| crystal | space group | functional | enthalpy of formation [eV/atom] |
|---|---|---|---|
| KNa7 | Fm-3m | r²SCAN | 0.02 |